DFT results

According to HSE06@PBE, MgAl2SnO6 in R32, #155 has a theoretical Eg of 3.30 eV.
According to HSE06@PBE, K3ZnH5 in I4/mcm, #140 ((001)-plane biaxial strain: +0.75%) has a theoretical Eg of 4.80 eV.